Compound; Space group; System; Method; Electron affinity χ [eV]
Hf4SSe6Te; Cm; sheet, 2 layers; r2SCAN+D3(BJ)-ATM; 4.9
tetragonal RbNaS; P4/nmm; (100) facet, d_slab = 11.6 Å; r2SCAN; 1.4
Cs3IrF6; C2/m; (010) surface, 12.8 Å film; HSEsol+SOC; 1.2
hexagonal GeI₂; P6₃mc; free-standing 2D crystal, number of layers: 2; MS0; 3.6
orthorhombic TlFeBr₃; Pnma; (010) facet, d_slab = 5.7 Å; PBEsol; 4.8
Rb2TeCl6; I4/m; (101) surface, 5.9 Å film; LDA; 3.7
monoclinic IrSiTe; P2₁/c; (010) facet, d_slab = 6.3 Å; PBEsol; 4.7
Ca3W2N6; -; (101) film, about 8 Å thick (on the ordered crystal's own axes), with P for the outermost N; PBEsol; 4.4